* ZnO, point defect N$_{\mathrm{O}}$, charge 0, spin 1/2, about Cs symmetry, nucleus: Zn with 3 O at 1.96 to 1.98 Å and 1 N at 2.01 Å, 2.01 Å from the atom with the most spin: HSE (remark: its structure isn't quite that of the measured centre) ⁶⁷Zn electric quadrupole coupling e²qQ/h -10.2 MHz, η 0.53, net spin within the atom's Voronoi cell 0.045 electrons, s-projected spin magnetization within the atom's PAW sphere 0.001 electrons, atomic p spin population ρ$_{p}$ (PAW sphere) 0.019 electrons, d contribution to the site's PAW-sphere spin magnetisation 0.028 electrons
* InGaZnO$_{4}$ (space group P2/m), Zn$_{\mathrm{Ga}}$-Zn$_{\mathrm{Ga}}$, Ga and Zn ordered in rows, charge 0, spin 1, about C2h symmetry, nucleus: Zn with 4 O at 1.93 to 2.01 Å, part of the defect, 2.01 Å from the atom with the most spin, mean of 2 alike: PBEsol on HSE06 geometries (remark: a mean over unlike nuclei or directions; not a gapped ground state in this method; the sign means little, as η is near 1) ⁶⁷Zn electric quadrupole coupling e²qQ/h 11.8 MHz